With r2SCAN+D4, we obtain for Al3S4 [C2/m] a density of states within about 0.2 eV of the Fermi energy of 0.162 states/eV per atom. Calculations on MoTiSi2C4 [No. 156] with LDA yield a density of states within about 0.2 eV of the Fermi energy of 0.272 states/eV per atom. Calculations on La6In2C [Fm-3m] with optPBE-vdW yield a density of states within about 0.2 eV of the Fermi energy of 1.076 states/eV per atom. With r2SCAN, we obtain for Mo2Al2C (molybdenum aluminum carbide) [No. 194] a density of states within about 0.2 eV of the Fermi energy of 0.367 states/eV per atom. With LDA, we obtain for CaNiSi2 (calcium nickel silicide) [No. 194] (+2% strain along the [0001] axis, no transverse cell relaxation) a density of states within about 0.2 eV of the Fermi energy of 0.316 states/eV per atom. Calculations on Nb3Si2 (niobium silicide) [No. 127] with PBEsol yield a density of states within about 0.2 eV of the Fermi energy of 0.668 states/eV per atom. Calculations on Cr5Ir [P4/mmm] with r2SCAN (remark: doubtful) yield a density of states within about 0.2 eV of the Fermi energy of 0.543 states/eV per atom, a spin polarization near the Fermi level of 59.27 % and a highest spin moment of any atom of 2.004 Bohr magnetons. With HISS, we obtain for Mn5Pd intermetallic [No. 164] (remark: doubtful) a density of states within about 0.2 eV of the Fermi energy of 0.735 states/eV per atom. With PBEsol, we obtain for FeNbF6 (iron niobium fluoride) [No. 225] (at a pressure of 3 GPa) a density of states within about 0.2 eV of the Fermi energy of 0.562 states/eV per atom, a spin polarization near the Fermi level of -100 % and a highest spin moment of any atom of 3.495 Bohr magnetons. With SCAN, we obtain for PtNiAl2 [I-4m2] a density of states within about 0.2 eV of the Fermi energy of 0.225 states/eV per atom and an average band velocity magnitude at EF of 8.193 10⁵ m/s. Calculations on BaYFeNiO5 [P4mm] with LDA (remark: doubtful) yield a density of states within about 0.2 eV of the Fermi energy of 0.552 states/eV per atom, a spin polarization near the Fermi level of -13.71 % and a highest spin moment of any atom of 3.017 Bohr magnetons. With MS-PBEl, we obtain for Sc2PdCu intermetallic [No. 123] a density of states within about 0.2 eV of the Fermi energy of 0.645 states/eV per atom and an average band velocity magnitude at EF of 5.448 10⁵ m/s. With PBEsol, we obtain for Pd2CoSn4 [C2/m] (+3% biaxial strain in the (001) plane) a density of states within about 0.2 eV of the Fermi energy of 0.455 states/eV per atom, a strain energy of 10.28 meV atom⁻¹ and an average in-plane stress (tensile positive) of 2.915 GPa. Calculations on HgCrF6 (mercury chromium fluoride) [No. 148] with r2SCAN yield a density of states within about 0.2 eV of the Fermi energy of 0.610 states/eV per atom, a spin polarization near the Fermi level of 100 % and a highest spin moment of any atom of 2.049 Bohr magnetons. With LAK, we obtain for Pd2AgY3Si2Ge [No. 38] a density of states within about 0.2 eV of the Fermi energy of 0.512 states/eV per atom. With LDA, we obtain for HfNbMnFe intermetallic [No. 216] a density of states within about 0.2 eV of the Fermi energy of 0.471 states/eV per atom and an average band velocity magnitude at EF of 2.674 10⁵ m/s. Calculations on tungsten digermanide [No. 139] ((110) plane strained biaxially by +2.4%, remaining dimensions unchanged) with MS-PBEl yield a density of states within about 0.2 eV of the Fermi energy of 0.309 states/eV per atom and an average band velocity magnitude at EF of 4.513 10⁵ m/s. With HSE12s, we obtain for Ti3Ni4 intermetallic [No. 139] a density of states within about 0.2 eV of the Fermi energy of 0.660 states/eV per atom. Calculations on Hg2ZnTe3 (mercury zinc telluride) [No. 139] with r2SCAN+D3(BJ) yield a density of states within about 0.2 eV of the Fermi energy of 0.454 states/eV per atom. Calculations on Ba2IrO4 [I4/mmm] with HSE06 (remark: doubtful: the cells may be in different spin or electronic states, so their differences needn't come from the stated change) yield a density of states within about 0.2 eV of the Fermi energy of 0.394 states/eV per atom, a second-order elastic constant C11 of 157.2 GPa and a second-order elastic constant C12 of 211.5 GPa. Calculations on NiSe2 [C2/m] with LDA yield a density of states within about 0.2 eV of the Fermi energy of 0.546 states/eV per atom. With r2SCAN, we obtain for Nb2RhCo3 intermetallic [No. 166] (remark: doubtful: the average over energy may be far from the value at the Fermi level itself, and can even change the other way) a density of states within about 0.2 eV of the Fermi energy of 1.478 states/eV per atom. With LDA, we obtain for Ta2CrS6 (tantalum chromium sulfide) [No. 162] a density of states within about 0.2 eV of the Fermi energy of 0.253 states/eV per atom, a spin polarization near the Fermi level of -77.31 % and a highest spin moment of any atom of 2.126 Bohr magnetons. Calculations on SnZrMoSe6 (tin zirconium molybdenum selenide) [No. 156] with r2SCAN+SOC yield a density of states within about 0.2 eV of the Fermi energy of 0.229 states/eV per atom.